Cu2O(111), starting from the clean surface, with 2.4 O per nm² each exchanged for 2 Cl (cell area 1.24 nm²) was studied in HSE06//r2SCAN+rVV10 (remark: a rebuilt layer, which a real surface needn't reach; its electronic state is in doubt), where its valence band maximum of the slab's upper half relative to vacuum equals -6.26 eV and its E_CBM − E_vac for the slab's top half equals -5.81 eV.
Sc on Al's site next to a vacancy of N in wurtzite AlN (P63mc) (charge -1, spin 1, about Cs symmetry, nucleus: Al with 4 N at 1.86 to 1.93 Å, 3.05 Å from the atom with the most spin) was studied in HSE06 (remark: the isotropic part lacks core polarization), where its ²⁷Al isotropic hyperfine coupling constant equals -5.12 MHz and its axial part b of the aluminum-27 hyperfine interaction (A∥ = A_iso + 2b) equals 1.29 MHz.
S_{i} migration in tantalum disilicide (P6222, #180) (S substitutional on a Si site by kick-out in the ground state, highest saddle of [001] migration, S coordinated by 4 Si + 4 Ta, host Si atoms off their lattice sites) was studied in r²SCAN, where its partial charge on sulfur from Bader analysis equals -1.18 e and its volume of the S atom's Bader basin equals 15.8 Å3.
Substitutional fluorine on the oxygen site adjacent to substitutional scandium on the zirconium site (F_{O}–Sc_{Zr}) in monoclinic zirconia (P21/c, #14) (charge +1, spin 1/2, on the O site with 3 Zr at a mean 2.09 Å, about C1 symmetry, nucleus: O with 3 Zr at 2.04 to 2.22 Å, 2.69 Å from the atom with the most spin) was studied in HSE06, where its ¹⁷O A-tensor eigenvalue of smallest magnitude equals -0.44 MHz, its ¹⁷O A-tensor eigenvalue of intermediate magnitude equals -0.93 MHz, its oxygen-17 hyperfine interaction tensor eigenvalue farthest from zero equals -33.7 MHz and its A_iso^core(¹⁷O) equals 9.31 MHz.
Within r2SCAN+rVV10 + transition-state theory with a kT/h prefactor, V_O near the SiO2/GaN interface on the polar faces of GaN (2.8 Å into the amorphous SiO2 from interface 2, the N face, (000-1), of GaN against SiO2, total charge 0, reaction: Si-Si + H2 → Si-H + H-Si) (remark: one path at one site in one model; not checked against measurements) is found to have a log10(k_forward [s⁻¹]), ZPE included, at 125 °C of -1.7, a log10(k_forward [s⁻¹]), ZPE included, at 400 °C of 4.5, a decadic logarithm of the ZPVE-corrected rate constant of the reverse reaction in s⁻¹ at 125 °C of -20.7 and a decadic logarithm of the ZPVE-corrected rate constant of the reverse reaction in s⁻¹ at 400 °C of -6.7.
Within r2SCAN molecular dynamics, one impact of a neutral 50 eV Ar atom on amorphous Si3N4 with NH2 and NH (rearranged configuration) (angle of incidence 55° (normal = 0°), 1.34 Å from H 2.4 Å below the top and 1.36 Å from N 3.0 Å below the top, 0 K) (remark: one trajectory, not a mean; a learned potential made the glass) is found to have a maximum recoil energy of any H target atom of 1.43 eV.
Within r²SCAN, Nb_{i} migration in trimolybdenum silicide (Pm-3n, #223) is found to have a q_Bader(Nb) at the transition state of 0.35 e, a m_Nb at the TS of 0 Bohr magnetons, a relaxation volume ΔV_rel at the transition state of 28.1 Å3, a minimum Nb-Mo distance at the transition state of 2.19 angstrom and a minimum Nb-Si distance at the transition state of 2.49 angstrom.
Within transition-state theory on RPBE with PBEsol's prefactor, a single Zr adatom at a close-packed step on the V(110) surface (remark: the same calculation in r2SCAN+rVV10 missed its lab check on barriers) is found to have a per-path rate constant for interlayer hopping down the step at 25 °C of 1.6e-09 s⁻¹, a per-path rate constant for interlayer hopping down the step at 100 °C of 2.7e-05 s⁻¹, a per-path rate constant for interlayer hopping down the step at 250 °C of 1.9 s⁻¹ and a per-path rate constant for interlayer hopping down the step at 400 °C of 910 s⁻¹.